Calculated properties

[r2SCAN] monoclinic HfO2 (P2_1/c, No. 14), Ba_Hf-V_O complex, ground-state configuration in each charge state (remark: the supercell may bias an open shell's anisotropy; not checked against measurements): slope of the formation energy with tensile biaxial strain in the (001) plane (charge -1, Fermi level at the valence band top) = -265 meV/%, slope of the formation energy with tensile strain under uniaxial stress along [100] (charge -1, Fermi level at the valence band top) = -74 meV/%
[r2SCAN] α-quartz SiO2 (P3221), C on Si's site next to interstitial Li, in its lowest form at each charge (remark: the supercell may bias an open shell's anisotropy; not checked against measurements): slope of the formation energy with tensile biaxial strain in the (001) plane (charge 0) = -35 meV/%, slope of the formation energy with tensile strain under uniaxial stress along [100] (charge 0, minimum over orientations) = -48 meV/%, slope of the formation energy with tensile strain under uniaxial stress along [100] (charge 0, maximum over orientations) = 10 meV/%
[r2SCAN] alpha-Al2O3, Ca_Al-Hf_Al complex, ground-state configuration in each charge state (remark: the supercell may bias an open shell's anisotropy; not checked against measurements): slope of the formation energy with tensile biaxial strain in the (001) plane (charge -1, Fermi level at the valence band top) = -856 meV/%, slope of the formation energy with tensile strain under uniaxial stress along [100] (charge -1, Fermi level at the valence band top) = -302 meV/%
[HSE06] beta-Ga2O3 (C2/m, No. 12), Cl_O-Zn_Ga complex, ground-state configuration in each charge state (remark: the supercell may bias an open shell's anisotropy; not checked against measurements): slope of the formation energy with tensile biaxial strain in the (001) plane (charge +1, Fermi level at the valence band top) = -233 meV/%, slope of the formation energy with tensile strain under uniaxial stress along [100] (charge +1, Fermi level at the valence band top) = -64 meV/%
[HSE06] monoclinic ZrO2, Mg_Zr-Nb_Zr complex, ground-state configuration in each charge state (remark: the supercell may bias an open shell's anisotropy; not checked against measurements): slope of the formation energy with tensile biaxial strain in the (001) plane (charge -2, Fermi level at the valence band top) = -27 meV/%, slope of the formation energy with tensile strain under uniaxial stress along [100] (charge -2, Fermi level at the valence band top) = -62 meV/%
[DD-r2SCAN] rutile SnO2 (P4_2/mnm, No. 136), Sc_Sn defect, ground-state configuration in each charge state (remark: the supercell may bias an open shell's anisotropy; not checked against measurements): slope of the formation energy with tensile biaxial strain in the (001) plane (charge 0) = -65 meV/%, slope of the formation energy with tensile strain under uniaxial stress along [100] (charge 0) = -13 meV/%